DFT results

Crystal  Space group  Functional  Spontaneous polarization [μC/cm²]
KHF2  Cmc21  r2SCAN, at 0 K, by one route  20.5
zinc beryllium sulfide ZnBeS2  P3m1  vdW-DF3-opt2, at 0 K, by one route  74.4